Simulation summary

Sn on Ga's site next to a vacancy of As in zinc-blende GaAs in F-43m (charge +1, spin 1/2, about Cs symmetry, nucleus: As with 4 Ga at 2.44 to 2.48 Å, 2.48 Å from the atom with the most spin, mean of 2 alike) was studied in PBEsol on HSE06 geometries (remark: this charge is never the stable one; the sign means little, as η is near 1), where its quadrupole coupling constant e²qQ/h of ⁷⁵As equals 20.7 MHz.